Relaxed structures from a DFT study of Ru on Ti's site in TiO2 (P42/mnm)

They can include metastable forms and reference structures, such as a clean host or a free molecule. Learned potentials proposed many of the starting structures, and made any amorphous part.

A periodic cell (O96RuTi47, charge -2), relaxed in HSE06:
144
Lattice="0 9.1924 8.8595 9.1924 0 -8.8595 0 9.1924 -8.8595" pbc="T T T"
Ti 9.182 9.168 -14.916
O 7.784 7.783 -14.775
O 8.309 5.496 -13.295
O 5.498 8.306 -13.295
O 8.293 10.092 -13.286
Ti 6.941 11.455 -13.266
Ti 9.141 4.554 -11.815
O 7.79 7.79 -11.808
Ti 4.539 9.152 -11.815
O 6.006 10.602 -11.809
O 7.786 12.382 -11.809
Ti 6.944 6.934 -10.369
Ti 6.87 11.489 -10.363
O 8.301 5.495 -10.337
O 5.497 8.3 -10.334
O 3.71 10.078 -10.34
O 8.293 10.095 -10.321
O 5.491 12.893 -10.341
O 8.312 14.68 -10.339
O 7.771 3.204 -8.86
Ti 4.571 4.623 -8.859
O 6.002 6 -8.853
O 3.207 7.769 -8.86
O 7.789 7.785 -8.862
Ti 4.65 9.203 -8.86
Ti 9.123 9.262 -8.86
O 5.988 10.597 -8.861
O 3.203 12.394 -8.859
O 7.787 12.395 -8.858
Ti 9.174 13.729 -8.859
O 7.75 16.939 -8.847
Ti 6.902 2.314 -7.411
O 5.48 3.709 -7.373
O 3.713 5.476 -7.38
O 8.299 5.493 -7.382
Ti 2.318 6.897 -7.408
Ti 6.868 6.859 -7.403
O 5.495 8.299 -7.386
O 3.704 10.073 -7.38
O 8.289 10.092 -7.398
Ti 2.256 11.442 -7.377
Ti 6.892 11.508 -7.357
O 5.49 12.893 -7.377
O 8.306 14.674 -7.379
Ti 6.875 16.052 -7.429
O 8.229 0.962 -7.305
O 0.965 8.226 -7.312
O 5.972 1.417 -5.889
O 3.189 3.185 -5.903
O 7.776 3.221 -5.89
Ti 4.583 4.521 -5.897
Ti 9.156 4.574 -5.909
O 1.421 5.969 -5.891
O 6.009 6.007 -5.902
O 3.224 7.773 -5.892
O 7.787 7.788 -5.902
Ti 4.551 9.176 -5.906
O 1.405 10.597 -5.919
O 6.002 10.598 -5.91
O 3.193 12.385 -5.896
O 7.782 12.378 -5.91
Ti 4.576 13.743 -5.92
O 5.998 15.19 -5.887
Ti 6.934 11.449 -4.453
Ti 2.33 16.054 -4.455
Ti 6.884 16.098 -4.486
Ti 2.285 2.308 -4.373
O 5.489 3.705 -4.429
O 3.704 5.49 -4.429
O 8.307 5.495 -4.422
Ti 2.333 6.866 -4.405
Ti 6.866 6.902 -4.449
O 0.9 8.293 -4.424
O 5.497 8.304 -4.422
O 3.697 10.078 -4.437
O 8.293 10.092 -4.433
Ti 2.289 11.518 -4.409
O 0.888 12.887 -4.436
O 5.487 12.896 -4.43
O 3.702 14.68 -4.43
O 3.194 3.194 -2.972
O 1.411 6.004 -2.951
O 5.999 5.999 -2.963
O 3.193 7.784 -2.95
Ti 0.057 9.192 -3.042
Ti 4.622 9.232 -2.951
O 1.404 10.597 -2.958
O 5.971 10.608 -2.969
O 3.185 12.376 -2.957
O 7.776 12.412 -2.971
Ti 0.017 13.834 -2.953
Ti 4.671 13.802 -2.961
O 1.419 15.16 -2.967
O 6.007 15.195 -2.956
O 3.223 16.964 -2.969
Ti 4.64 4.616 -2.939
O 7.788 7.787 -2.94
O 8.23 10.156 -1.554
O 0.888 3.711 -1.477
O 3.706 5.487 -1.477
Ti 2.23 6.945 -1.502
Ti 6.942 6.936 -1.481
O 0.898 8.297 -1.482
O 5.488 8.31 -1.476
O 3.699 10.085 -1.476
Ti 2.333 11.518 -1.455
O 0.893 12.889 -1.473
O 5.483 12.905 -1.486
O 3.716 14.672 -1.479
Ti 2.292 16.064 -1.451
O 0.966 17.419 -1.548
Ti 2.333 2.316 -1.43
Ti 6.878 11.483 -1.448
Ru -0.001 0.001 0
O 1.445 1.442 -0.012
Ti 0.045 4.625 -0.005
Ti 4.545 4.647 0.001
O 1.398 5.998 -0.001
O 5.991 5.989 0
O 3.194 7.794 0.001
Ti 4.566 9.147 0.004
O 1.407 10.596 0.003
O 5.988 10.614 0.001
O 3.192 12.382 -0.007
O 1.423 15.178 0.001
O 0.882 3.704 1.477
O 3.705 5.486 1.477
Ti 2.246 6.962 1.502
O 0.895 8.294 1.483
O 5.481 8.304 1.477
O 3.697 10.083 1.478
Ti 2.259 11.441 1.51
O 0.892 12.887 1.476
O 1.402 10.595 2.949
O 1.408 5.999 2.95
O 3.188 7.78 2.951
Ti 0.001 9.135 3.042
Ti 4.642 9.246 2.955
Ti 0.041 13.845 2.954
O 0.899 8.292 4.425
O 3.696 10.076 4.436
O 0.886 12.886 4.436
O 1.409 10.6 5.915
Ti 0.023 9.202 6.057

A periodic cell (O96RuTi47, charge -1, net moment 1 μB), relaxed in HSE06:
144
Lattice="0 9.1924 8.8595 9.1924 0 -8.8595 0 9.1924 -8.8595" pbc="T T T"
Ti 9.151 9.174 -14.859
O 7.786 7.788 -14.763
O 8.303 5.496 -13.29
O 5.493 8.306 -13.291
O 8.296 10.092 -13.278
Ti 9.183 9.261 -11.865
Ti 9.146 4.538 -11.823
O 7.787 7.789 -11.808
Ti 4.541 9.12 -11.821
O 6.002 10.609 -11.809
O 7.787 12.392 -11.809
Ti 6.892 11.424 -10.359
O 8.298 5.493 -10.333
Ti 6.921 6.956 -10.347
O 5.49 8.301 -10.337
O 3.703 10.083 -10.336
O 8.296 10.091 -10.339
O 5.488 12.9 -10.332
O 8.305 14.686 -10.334
O 7.779 3.199 -8.86
Ti 4.605 4.586 -8.855
Ti 9.181 4.65 -8.867
O 5.999 6.004 -8.855
O 3.194 7.783 -8.86
O 7.785 7.789 -8.862
Ti 4.59 9.247 -8.874
O 5.997 10.595 -8.863
O 7.793 12.39 -8.855
Ti 4.637 13.747 -8.863
Ti 9.141 13.793 -8.858
O 7.776 16.971 -8.853
Ti 6.919 2.351 -7.409
O 5.481 3.711 -7.382
O 3.707 5.486 -7.378
O 8.3 5.491 -7.386
Ti 2.348 6.938 -7.406
Ti 6.847 6.866 -7.393
O 5.491 8.3 -7.381
O 3.701 10.081 -7.383
O 8.296 10.089 -7.385
Ti 2.248 11.449 -7.36
Ti 6.985 11.468 -7.376
O 5.487 12.897 -7.385
O 8.303 14.682 -7.381
Ti 6.836 16.06 -7.4
O 8.25 0.947 -7.311
O 0.94 8.258 -7.31
O 5.98 1.417 -5.891
O 3.188 3.192 -5.903
O 7.777 3.216 -5.896
Ti 4.53 4.574 -5.892
O 1.413 5.986 -5.89
O 6.007 6.006 -5.904
O 3.211 7.781 -5.894
O 7.789 7.786 -5.904
Ti 9.177 9.141 -5.859
Ti 4.633 9.185 -5.915
O 1.406 10.599 -5.91
O 5.998 10.595 -5.908
O 3.194 12.381 -5.901
O 7.782 12.378 -5.909
Ti 4.584 13.724 -5.899
O 6.005 15.195 -5.898
Ti 6.924 11.467 -4.453
Ti 6.915 16.076 -4.455
Ti 2.312 2.274 -4.396
Ti 6.852 2.331 -4.425
O 5.488 3.705 -4.429
O 3.707 5.489 -4.426
O 8.303 5.495 -4.425
Ti 6.926 6.851 -4.444
Ti 2.26 6.954 -4.421
O 0.898 8.299 -4.417
O 5.492 8.305 -4.425
O 3.698 10.083 -4.431
O 8.295 10.089 -4.441
Ti 2.337 11.459 -4.403
O 0.887 12.891 -4.432
O 5.486 12.898 -4.432
O 3.705 14.678 -4.431
O 3.189 3.19 -2.961
O 6.002 6.002 -2.958
Ti 4.613 9.166 -2.959
O 1.406 10.598 -2.953
O 5.98 10.607 -2.962
O 3.187 12.378 -2.953
O 7.777 12.403 -2.966
Ti 0.004 13.751 -2.956
Ti 4.628 13.849 -2.964
O 1.415 15.172 -2.964
O 6.002 15.197 -2.955
O 3.21 16.97 -2.967
Ti 4.601 4.663 -2.938
O 1.409 6.008 -2.947
O 3.194 7.79 -2.948
O 7.787 7.787 -2.948
Ti 2.315 2.363 -1.451
O 0.89 3.705 -1.48
O 3.704 5.491 -1.477
Ti 2.248 6.872 -1.498
Ti 6.935 6.949 -1.489
O 0.899 8.296 -1.463
O 5.492 8.306 -1.478
O 3.701 10.086 -1.47
O 8.248 10.134 -1.546
Ti 2.327 11.537 -1.459
Ti 6.833 11.464 -1.471
O 0.893 12.896 -1.475
O 5.483 12.904 -1.476
O 3.709 14.678 -1.481
Ti 2.261 16.029 -1.468
O 0.939 17.441 -1.549
Ru 0 0.001 0
O 1.415 1.419 -0.006
O 3.191 3.194 -0.001
O 1.404 5.994 -0.003
O 6 6.003 0.004
O 3.201 7.79 0.007
Ti 0.05 9.146 0.009
Ti 4.539 9.194 -0.004
O 1.405 10.601 0.005
O 5.997 10.608 0.001
O 3.19 12.387 -0.003
O 1.412 15.193 0.002
O 0.887 3.7 1.481
O 3.703 5.491 1.478
Ti 2.377 6.877 1.487
O 0.891 8.299 1.472
O 5.49 8.304 1.482
O 3.701 10.086 1.477
Ti 2.242 11.461 1.499
O 0.894 12.896 1.479
Ti 0.02 4.569 2.945
Ti 4.654 9.231 2.949
O 1.408 5.995 2.951
O 3.191 7.779 2.95
O 1.406 10.598 2.95
Ti 0.073 13.839 2.95
Ti 2.276 6.891 4.406
O 0.897 8.291 4.419
O 3.695 10.081 4.432
O 0.887 12.893 4.435
O 1.405 10.599 5.906
Ti 0.025 9.225 6.007

A periodic cell (O96RuTi47, net moment 2 μB), relaxed in HSE06:
144
Lattice="0 9.1924 8.8595 9.1924 0 -8.8595 0 9.1924 -8.8595" pbc="T T T"
O 7.786 7.787 -14.764
O 8.301 5.493 -13.291
Ti 6.949 6.878 -13.284
O 5.491 8.303 -13.289
O 8.297 10.086 -13.275
O 7.789 7.786 -11.813
Ti 4.65 9.169 -11.81
Ti 9.137 9.197 -11.821
O 5.997 10.599 -11.811
O 7.782 12.386 -11.807
O 8.299 5.489 -10.331
Ti 6.852 6.842 -10.343
O 5.489 8.299 -10.337
O 3.7 10.085 -10.331
O 8.299 10.087 -10.336
Ti 6.951 11.534 -10.346
O 5.488 12.897 -10.328
O 8.303 14.688 -10.334
O 7.785 3.19 -8.86
O 5.999 6.002 -8.86
O 3.188 7.787 -8.86
O 7.786 7.788 -8.854
Ti 4.587 9.252 -8.857
O 5.999 10.595 -8.853
O 3.181 12.373 -8.854
O 7.791 12.388 -8.863
Ti 4.608 13.744 -8.861
Ti 9.145 13.83 -8.862
O 7.814 17.011 -8.852
Ti 6.834 2.266 -7.395
O 5.485 3.708 -7.382
O 3.706 5.487 -7.38
O 8.299 5.487 -7.384
Ti 2.26 6.84 -7.392
Ti 6.904 6.947 -7.395
O 5.488 8.297 -7.38
O 3.699 10.082 -7.384
O 8.299 10.087 -7.383
Ti 6.893 11.422 -7.377
Ti 2.319 11.547 -7.358
O 5.489 12.899 -7.388
O 8.302 14.685 -7.384
Ti 6.888 16.137 -7.373
O 8.275 0.916 -7.331
O 0.913 8.278 -7.329
O 5.993 1.412 -5.9
O 3.188 3.189 -5.904
O 7.782 3.199 -5.897
Ti 9.136 4.526 -5.906
Ti 4.629 4.655 -5.899
O 1.41 5.996 -5.899
O 6 6.001 -5.902
O 3.198 7.784 -5.896
O 7.787 7.784 -5.908
Ti 4.547 9.119 -5.905
Ti 0.021 9.231 -5.932
O 1.405 10.599 -5.902
O 6.006 10.604 -5.909
O 3.188 12.379 -5.912
O 7.79 12.388 -5.909
Ti 9.165 13.741 -5.905
Ti 4.648 13.814 -5.904
O 6.006 15.197 -5.912
Ti 2.346 2.271 -4.439
Ti 6.849 2.298 -4.423
O 0.89 3.703 -4.427
O 5.486 3.704 -4.425
O 3.706 5.485 -4.423
O 8.301 5.493 -4.431
Ti 2.239 6.915 -4.422
Ti 6.951 6.888 -4.443
O 0.894 8.297 -4.417
O 5.491 8.303 -4.428
O 3.699 10.084 -4.431
O 8.299 10.088 -4.442
Ti 2.328 11.456 -4.419
Ti 6.888 11.462 -4.437
O 0.889 12.893 -4.429
O 5.488 12.899 -4.436
O 3.708 14.679 -4.434
Ti 0.051 4.583 -2.952
Ti 4.551 4.6 -2.954
O 1.405 5.999 -2.951
O 7.788 7.786 -2.959
Ti 4.664 9.211 -2.954
O 1.408 10.598 -2.95
O 5.994 10.603 -2.965
O 3.193 12.384 -2.958
O 7.784 12.393 -2.957
Ti 0.07 13.8 -2.957
Ti 4.547 13.767 -2.968
O 1.41 15.186 -2.965
O 6.006 15.195 -2.953
O 3.201 16.976 -2.958
O 3.189 3.186 -2.948
O 6.004 6.003 -2.946
O 3.191 7.785 -2.948
Ti 9.16 9.175 -2.924
Ti 2.266 2.264 -1.499
O 0.893 3.7 -1.478
O 3.704 5.488 -1.474
Ti 2.349 6.945 -1.485
Ti 6.836 6.857 -1.494
O 0.895 8.299 -1.469
O 5.495 8.304 -1.48
O 3.705 10.089 -1.474
O 8.276 10.109 -1.529
Ti 2.245 11.463 -1.465
Ti 6.935 11.567 -1.469
O 0.896 12.898 -1.48
O 5.486 12.9 -1.475
O 3.706 14.679 -1.479
Ti 2.363 16.135 -1.466
O 0.914 17.47 -1.529
O 1.375 1.377 -0.006
Ti 0 4.649 0.006
O 1.405 5.996 0.006
O 6.014 6.017 -0.001
O 3.198 7.79 -0.003
Ti 0.023 9.149 0.001
Ti 4.556 9.228 -0.003
O 1.406 10.602 -0.002
O 6.001 10.6 0.002
O 3.19 12.388 0.002
Ti 4.595 13.774 -0.002
O 1.406 15.197 0.002
O 0.89 3.698 1.479
O 3.705 5.489 1.475
Ti 2.295 6.827 1.485
O 0.895 8.301 1.473
O 5.494 8.302 1.479
O 3.705 10.086 1.475
Ti 2.304 11.554 1.479
O 0.896 12.898 1.479
O 1.414 6.003 2.95
O 3.198 7.788 2.951
Ti 4.562 9.148 2.952
Ti 0.047 9.224 2.961
O 1.407 10.597 2.954
Ti 2.264 6.891 4.424
O 0.897 8.297 4.416
O 3.7 10.085 4.429
O 1.408 10.597 5.908
Ru -0.001 9.19 8.86

A periodic cell (O96RuTi47, charge +1, net moment 3 μB), relaxed in HSE06:
144
Lattice="0 9.1924 8.8595 9.1924 0 -8.8595 0 9.1924 -8.8595" pbc="T T T"
O 7.79 7.792 -14.777
O 5.49 8.297 -13.289
O 8.301 10.081 -13.294
O 7.791 7.786 -11.813
Ti 9.144 9.147 -11.784
Ti 4.673 9.212 -11.812
O 6.003 10.594 -11.812
O 7.782 12.378 -11.814
O 8.298 5.488 -10.338
Ti 6.933 6.834 -10.33
O 5.49 8.298 -10.336
O 3.705 10.084 -10.337
O 8.301 10.081 -10.337
Ti 6.905 11.52 -10.337
O 5.489 12.897 -10.335
O 8.299 14.683 -10.335
O 7.784 3.193 -8.863
Ti 4.622 4.625 -8.856
O 6.001 5.994 -8.861
O 3.196 7.781 -8.863
O 7.787 7.78 -8.858
Ti 4.611 9.136 -8.856
O 1.386 10.572 -8.863
O 6.004 10.595 -8.857
O 3.177 12.363 -8.859
O 7.787 12.382 -8.864
Ti 9.139 13.778 -8.856
O 7.809 17.003 -8.856
O 8.303 0.891 -7.403
Ti 6.817 2.27 -7.387
O 5.486 3.703 -7.383
O 3.704 5.486 -7.384
O 8.298 5.488 -7.379
Ti 2.272 6.818 -7.386
Ti 6.952 6.924 -7.394
O 0.891 8.302 -7.401
O 5.489 8.296 -7.383
O 3.703 10.082 -7.381
O 8.302 10.082 -7.382
Ti 6.838 11.443 -7.377
Ti 2.354 11.526 -7.38
O 5.488 12.897 -7.384
O 8.297 14.678 -7.384
Ti 6.895 16.149 -7.347
O 6.004 1.402 -5.912
O 3.189 3.191 -5.906
O 7.788 3.187 -5.904
Ti 4.617 4.611 -5.886
Ti 9.157 4.603 -5.9
O 1.402 6.004 -5.913
O 5.997 5.998 -5.9
O 3.187 7.788 -5.904
O 7.788 7.789 -5.907
Ti 0.012 9.199 -5.855
Ti 4.564 9.201 -5.906
O 1.398 10.592 -5.905
O 6.001 10.597 -5.909
O 3.191 12.383 -5.913
O 7.787 12.381 -5.901
Ti 4.59 13.772 -5.913
Ti 9.165 13.798 -5.904
O 6.003 15.197 -5.909
Ti 6.932 2.338 -4.43
O 0.895 3.701 -4.429
O 5.487 3.704 -4.428
O 3.704 5.486 -4.427
O 8.302 5.489 -4.431
Ti 2.341 6.931 -4.43
Ti 6.834 6.908 -4.444
O 0.89 8.3 -4.435
O 5.491 8.298 -4.43
O 3.703 10.085 -4.43
O 8.301 10.082 -4.424
Ti 2.22 11.472 -4.421
Ti 6.937 11.528 -4.426
O 0.893 12.893 -4.428
O 5.486 12.896 -4.431
O 3.704 14.679 -4.431
O 8.298 14.68 -4.432
Ti 6.856 16.042 -4.416
Ti 2.344 16.122 -4.426
Ti 0.07 4.615 -2.952
O 1.406 5.999 -2.952
O 6.004 6.008 -2.95
O 3.185 7.783 -2.955
Ti 9.178 9.176 -3.007
O 1.404 10.599 -2.954
O 3.192 12.386 -2.953
O 7.787 12.375 -2.951
Ti 4.552 13.744 -2.972
Ti 0.034 13.862 -2.952
O 6.004 15.191 -2.956
O 3.185 16.976 -2.951
O 3.193 3.187 -2.948
Ti 4.553 4.556 -2.946
O 7.79 7.793 -2.945
Ti 4.62 9.265 -2.947
O 6.003 10.596 -2.949
O 1.402 15.198 -2.949
Ti 2.355 2.256 -1.483
O 0.893 3.703 -1.476
O 3.705 5.486 -1.475
Ti 2.314 6.903 -1.477
Ti 6.862 6.91 -1.516
O 0.89 8.299 -1.478
O 5.489 8.299 -1.475
O 3.703 10.086 -1.478
O 8.304 10.083 -1.457
Ti 2.26 11.514 -1.475
Ti 6.878 11.536 -1.467
O 0.895 12.894 -1.477
O 5.488 12.896 -1.476
O 3.706 14.681 -1.476
Ti 2.348 16.081 -1.465
O 0.892 17.495 -1.458
Ru 0.006 0.007 -0.002
Ti 0.011 4.529 0.004
Ti 4.655 4.658 0
O 1.406 6.001 0.002
O 6.007 6.007 -0.004
O 3.188 7.788 -0.005
Ti 0.04 9.234 -0.004
Ti 4.544 9.166 0
O 1.402 10.596 -0.004
O 6 10.603 0.001
O 3.191 12.386 0
O 1.409 15.193 0.001
O 0.892 3.699 1.475
O 3.705 5.486 1.474
Ti 2.253 6.83 1.482
O 0.891 8.3 1.478
O 5.488 8.296 1.473
O 3.702 10.084 1.478
Ti 2.322 11.568 1.479
O 0.894 12.895 1.476
Ti 0.01 9.193 2.918
O 1.406 6 2.951
O 3.189 7.786 2.958
Ti 4.562 9.205 2.956
O 1.401 10.595 2.958
O 0.891 8.299 4.434
O 3.703 10.085 4.428
Ti 2.261 11.448 4.417
O 1.402 10.59 5.908

A periodic cell (O96RuTi47, charge +2, net moment 2 μB), relaxed in HSE06:
144
Lattice="0 9.1924 8.8595 9.1924 0 -8.8595 0 9.1924 -8.8595" pbc="T T T"
O 7.795 7.792 -14.76
Ti 6.929 6.974 -13.29
O 5.489 8.304 -13.282
O 8.302 10.087 -13.289
Ti 6.937 11.431 -13.335
Ti 9.186 4.542 -11.812
O 7.789 7.78 -11.814
Ti 4.653 9.21 -11.816
O 6.006 10.602 -11.81
O 7.79 12.376 -11.81
Ti 9.142 13.686 -11.807
O 8.303 5.488 -10.333
Ti 6.936 6.859 -10.345
O 5.496 8.305 -10.34
O 3.711 10.088 -10.33
O 8.299 10.087 -10.336
Ti 6.912 11.471 -10.336
O 5.497 12.888 -10.336
O 8.297 14.674 -10.342
O 3.183 7.736 -8.974
O 7.782 3.198 -8.859
O 5.999 5.998 -8.859
O 7.792 7.787 -8.861
Ti 9.161 9.122 -8.882
Ti 4.702 9.236 -8.866
O 6.009 10.594 -8.862
O 3.196 12.38 -8.861
O 7.783 12.379 -8.862
Ti 4.576 13.705 -8.858
Ti 9.175 13.73 -8.857
O 6.008 15.197 -8.859
Ti 9.071 0.078 -8.789
O 8.291 0.9 -7.371
Ti 6.867 2.396 -7.39
O 5.483 3.714 -7.382
O 3.682 5.501 -7.393
O 8.305 5.489 -7.375
Ti 6.835 6.834 -7.382
O 0.898 8.302 -7.392
O 5.474 8.288 -7.395
O 3.69 10.052 -7.404
O 8.298 10.083 -7.383
Ti 2.228 11.473 -7.369
O 5.483 12.899 -7.38
O 8.296 14.677 -7.38
Ti 6.848 16.043 -7.398
Ti 2.229 6.856 -7.298
Ti 6.956 11.446 -7.339
O 6.004 1.414 -5.906
O 3.192 3.2 -5.901
O 7.781 3.196 -5.9
Ti 4.571 4.561 -5.875
O 1.397 5.997 -5.912
O 6.007 6.001 -5.901
O 3.179 7.779 -5.922
O 7.789 7.791 -5.904
Ti 0.044 9.15 -5.878
Ti 4.52 9.192 -5.928
O 1.401 10.597 -5.908
O 5.996 10.604 -5.912
O 3.192 12.379 -5.911
O 7.778 12.381 -5.906
Ti 4.621 13.804 -5.937
Ti 9.125 13.794 -5.888
O 5.993 15.193 -5.911
O 3.708 0.896 -4.432
Ti 2.333 2.338 -4.411
O 5.485 3.708 -4.432
O 3.703 5.494 -4.428
O 8.333 5.502 -4.408
Ti 2.322 6.864 -4.37
Ti 6.899 6.962 -4.441
O 0.903 8.297 -4.428
O 5.49 8.298 -4.429
O 3.704 10.08 -4.437
O 8.292 10.093 -4.442
Ti 6.796 11.518 -4.424
Ti 2.351 11.552 -4.428
O 0.905 12.911 -4.416
O 5.478 12.901 -4.43
O 3.691 14.703 -4.419
O 8.3 14.677 -4.433
O 3.187 3.184 -2.953
Ti 4.68 4.618 -2.953
O 1.414 6.001 -2.956
O 6.005 5.997 -2.953
O 3.194 7.781 -2.956
Ti 4.613 9.178 -2.952
Ti 9.114 9.314 -3.023
O 1.406 10.594 -2.953
O 5.995 10.603 -2.954
O 3.194 12.386 -2.952
O 7.776 12.384 -2.954
Ti 4.594 13.887 -2.963
O 7.8 7.795 -2.946
Ti 0.08 9.235 -2.932
O 5.996 15.192 -2.949
O 3.174 17.006 -2.934
O 1.457 15.202 -2.838
Ti 2.333 2.248 -1.48
O 0.887 3.704 -1.472
O 3.705 5.488 -1.477
Ti 2.348 6.842 -1.477
Ti 6.949 6.869 -1.471
O 0.893 8.301 -1.476
O 5.488 8.306 -1.481
O 3.706 10.083 -1.48
O 8.312 10.074 -1.476
Ti 2.346 11.47 -1.463
Ti 6.817 11.567 -1.477
O 0.888 12.889 -1.471
O 5.478 12.907 -1.477
O 3.682 14.704 -1.476
Ru 2.212 16.173 -1.477
O 0.937 17.449 -1.476
O 1.397 1.392 -0.006
Ti 0.021 4.571 -0.002
O 1.412 5.999 0.003
O 3.192 7.778 0.003
O 7.795 7.791 -0.006
Ti 4.652 9.195 -0.004
O 1.411 10.596 0.002
O 6.002 10.609 0.001
O 3.194 12.389 -0.004
Ti 4.507 13.803 0.012
O 1.379 15.212 -0.019
Ti 2.329 6.871 1.416
O 0.894 3.702 1.477
O 3.698 5.489 1.475
O 0.896 8.289 1.475
O 5.491 8.307 1.477
O 3.708 10.085 1.481
Ti 2.215 11.45 1.48
O 0.889 12.896 1.47
Ti 0.034 9.137 2.927
Ti 4.59 9.261 2.932
O 1.401 10.59 2.948
Ti 0 4.673 2.974
O 1.414 6.013 2.969
O 3.196 7.795 2.959
Ti 2.339 6.962 4.344
O 0.89 8.293 4.439
O 0.886 12.894 4.43
O 1.402 10.59 5.911

A periodic cell (O96RuTi47, charge +3, net moment 1 μB), relaxed in HSE06:
144
Lattice="0 9.1924 8.8595 9.1924 0 -8.8595 0 9.1924 -8.8595" pbc="T T T"
O 7.797 7.789 -14.763
Ti 9.17 9.07 -14.725
Ti 6.957 11.434 -13.354
O 8.299 10.082 -13.292
O 7.794 7.786 -11.813
Ti 9.185 9.132 -11.786
Ti 4.705 9.25 -11.809
O 6.013 10.6 -11.81
O 7.787 12.376 -11.81
Ti 9.141 13.68 -11.812
O 8.307 5.487 -10.335
Ti 6.941 6.86 -10.333
O 5.501 8.305 -10.336
O 3.715 10.087 -10.335
O 8.299 10.09 -10.336
Ti 6.922 11.464 -10.336
O 5.503 12.885 -10.336
O 8.3 14.673 -10.336
O 3.17 7.759 -8.976
O 7.775 3.198 -8.854
Ti 4.582 4.709 -8.858
O 6 6 -8.86
O 7.792 7.785 -8.857
Ti 4.709 9.245 -8.861
O 6.012 10.601 -8.862
O 3.196 12.378 -8.859
O 7.788 12.375 -8.862
Ti 4.591 13.701 -8.855
Ti 9.138 13.682 -8.864
O 6.013 15.198 -8.859
Ti 9.043 0.127 -8.755
Ti 6.805 2.39 -7.406
O 5.478 3.721 -7.38
O 3.682 5.523 -7.401
O 8.312 5.492 -7.374
Ti 6.937 6.962 -7.385
O 0.89 8.295 -7.413
O 5.485 8.298 -7.395
O 3.69 10.052 -7.403
O 8.306 10.089 -7.38
Ti 2.239 11.468 -7.382
O 5.48 12.898 -7.379
O 8.327 14.691 -7.402
Ti 6.833 16.065 -7.388
O 8.278 0.91 -7.347
Ti 2.282 6.912 -7.253
Ti 6.954 11.432 -7.317
O 5.993 1.417 -5.898
O 3.193 3.191 -5.9
O 7.777 3.203 -5.9
Ti 9.144 4.634 -5.908
Ti 4.66 4.662 -5.87
O 1.406 6.012 -5.918
O 6.004 6.001 -5.896
O 3.186 7.788 -5.918
O 7.792 7.788 -5.905
Ti 4.561 9.244 -5.905
O 1.408 10.596 -5.907
O 5.993 10.61 -5.912
O 3.195 12.384 -5.916
O 7.778 12.395 -5.914
Ti 4.531 13.725 -5.94
Ti 9.139 13.827 -5.904
O 6.004 15.195 -5.912
O 8.285 10.11 -4.465
Ti 2.32 2.359 -4.421
O 0.894 3.707 -4.433
O 5.489 3.715 -4.433
O 3.705 5.497 -4.426
O 8.336 5.506 -4.408
Ti 2.332 6.863 -4.353
Ti 6.915 6.955 -4.429
O 0.9 8.288 -4.422
O 5.497 8.308 -4.431
O 3.703 10.077 -4.438
Ti 2.233 11.453 -4.425
Ti 6.806 11.583 -4.406
O 0.898 12.903 -4.416
O 5.475 12.91 -4.432
O 3.673 14.706 -4.411
O 8.303 14.676 -4.437
Ti 6.821 16.057 -4.42
O 5.475 17.48 -4.415
Ti 9.067 9.345 -3.056
O 3.189 3.182 -2.953
Ti 0.011 4.562 -2.952
Ti 4.688 4.604 -2.955
O 1.415 5.999 -2.954
O 6.009 6 -2.954
O 3.197 7.779 -2.954
O 1.41 10.595 -2.955
O 5.998 10.613 -2.958
O 3.196 12.388 -2.951
O 7.776 12.39 -2.957
Ti 4.498 13.82 -2.952
O 6.002 15.192 -2.952
O 7.806 7.803 -2.946
Ti 4.636 9.183 -2.948
O 1.437 15.218 -2.835
O 3.169 16.951 -2.837
Ti 2.334 2.245 -1.494
O 0.886 3.704 -1.475
O 3.708 5.488 -1.476
Ti 2.368 6.828 -1.476
Ti 6.952 6.865 -1.457
O 0.894 8.302 -1.477
O 5.491 8.309 -1.477
O 3.71 10.082 -1.477
O 8.306 10.082 -1.476
Ti 2.35 11.465 -1.479
Ti 6.813 11.575 -1.476
O 0.891 12.888 -1.476
O 5.477 12.911 -1.476
O 3.684 14.705 -1.477
Ru 2.168 16.22 -1.476
O 0.939 17.45 -1.476
O 1.437 15.219 -0.116
O 1.393 1.39 -0.006
Ti 0.014 4.557 -0.005
O 1.416 5.998 0.002
O 3.196 7.78 0.002
O 7.802 7.801 -0.013
Ti 0.075 9.218 -0.025
Ti 4.633 9.185 -0.002
O 1.409 10.594 0.001
O 5.998 10.612 0.005
O 3.196 12.385 -0.001
Ti 2.332 6.863 1.401
O 0.888 3.698 1.479
O 3.698 5.491 1.473
O 0.908 8.295 1.47
O 5.488 8.302 1.481
O 3.712 10.085 1.484
Ti 2.331 11.568 1.471
O 0.908 12.913 1.462
Ti 0.123 9.215 2.913
Ti 4.562 9.25 2.95
O 1.408 6.01 2.966
O 3.184 7.79 2.966
O 1.406 10.591 2.951
Ti 2.283 6.915 4.3
O 3.697 10.06 4.45
O 0.9 8.305 4.461
O 1.394 10.585 5.919
